crystal & symmetry & method & barrier to splitting gaseous H2 in r2SCAN [eV] & transition-state energy for splitting H2 in r2SCAN [eV] & energy of H2's fragments side by side in r2SCAN [eV] \\
\hline
(0001) Zr4In3N3 surface & No. 166 & DFT-r2SCAN & 0.81 & 0.81 & 0.02 \\